Computed values

[MS2] ZrTe (zirconium monotelluride) (space group P63mc, hexagonal) (remark: doubtful: it includes the strain energy of another functional's geometry): energy relative to the I41md phase = 614.7 meV/atom